[revTPSS] La3 N2 Sn1 in I4/mmm, No. 139: electronic density of states near the Fermi level (within about 0.2 eV) = 0.573 states/eV per atom
[hybrid DFT (HSE06)] Cd1 Cu2 Se2 Si1 Te2 in C2, No. 5, using the Cu₂CdSiS₂Te₂ cell parameters: absorption edge at α = 10 μm⁻¹ = 2.588 eV, spectral reflectance at 589 nm = 28.74 %, n(589 nm) = 3.302, extinction coefficient κ (λ = 589 nm) = 0.164, n(193 nm) = 2.178, extinction coefficient κ (λ = 193 nm) = 2.004